Crystal  System  Theory  Remark  Energy change on moving the solute from its most stable bulk Cu site to the most stable segregation site (negative if bound) [eV]
F solute at the Cu Σ5(210)[001] STGB (fcc)  with 1.17 solute atoms per square nanometre  r²SCAN  this method missed its lab check  -1.12